First-principles data

* CaIn2Al2 (space group Imm2): PET-OMat-S (machine-learned potential) (remark: doubtful: it relaxed to a cell whose proportions differ from the given one's by over 8%) heat of formation -0.16 eV atom⁻¹
* SnGe₂Se₃ (space group Cm, #8): PET-OMAD-S (machine-learned potential) heat of formation -0.31 eV atom⁻¹
* Pb₃HfZr₂O₉ (space group Cmmm, #65): r2SCAN heat of formation -2.75 eV atom⁻¹
* Pb₂SnTiO₆ (space group Pmm2, #25): LDA heat of formation -2.16 eV atom⁻¹